formula & space group & method & colour CIELAB (L*) & colour CIELAB (a*) & colour CIELAB (b*) & colour CIELAB (C*) \\
\hline
tetragonal ScMg₂CSb & P4/mmm & r2SCAN meta-GGA & 73 & -1 & -3 & 3 \\
orthorhombic Sr-Au-Al compound SrAu₂Al & Pnma & r2SCAN meta-GGA & 83 & 0.00 & 3 & 3 \\
orthorhombic Ir-Ag-Ga compound IrAgGa₄ & Cmmm & r2SCAN meta-GGA & 77 & 4 & 3 & 5 \\
tetragonal Sc-Pt-Ga compound Sc₂PtGa₂ & P4/mbm & r2SCAN meta-GGA & 73 & -1 & -2 & 2 \\